Computed values

With r2SCAN, we obtain for intermetallic FeAu4Zn3 (P4/mmm, tetragonal) a lattice constant a of 2.995 Å, a lattice constant c of 13.86 Å, a density of 13.88 g/cm³, a mean distance to the nearest neighbour of 2.733 Å and a mean distance from Fe to its 8 nearest neighbours of 2.741 Å. With HSE06, we obtain for intermetallic CoPd4 (C2/m, monoclinic) (remark: doubtful: the cells may be in different spin or electronic states, so their differences needn't come from the stated change) a magnetic moment of 0.7 μB/atom. With PET-OMAD-S+D3(BJ) (machine-learned potential), we obtain for YAgS2 (C2/m) a lowest optical phonon at the zone centre (negative if imaginary) of 61.07 cm⁻¹. Calculations on a (100) slab of LiCl2 (lithium chloride) (P-1, triclinic) (14.0 Å film) with HSE06 (remark: doubtful: it includes the strain energy of another functional's geometry) yield a surface energy of 0.1 J/m2. With r2SCAN, we obtain for the (001) surface of rock-salt YSb (Fm-3m) (9.2 Å film) a surface energy of 0.6 J/m2. Calculations on a Ga substitutional on Tl (Ga_Tl) in Cs2AgTlF6 (cesium silver thallium fluoride) (Fm-3m, cubic) (1 in 4) with r2SCAN yield a calculated widest gap near the Fermi level of 1.645 eV and a calculated gap between filled and empty levels of 1.095 eV. Calculations on Sn substituting for Al in Zr3In2Al (P4/mmm) (1 in 4) with PET-OMat-S (machine-learned potential) yield a substitution energy of 0.0 eV. With SCAN+rVV10, we obtain for intermetallic Ti3Mo2Al (P4/mmm, tetragonal) a density of states within about 0.2 eV of the Fermi level of 0.945 states/eV per atom.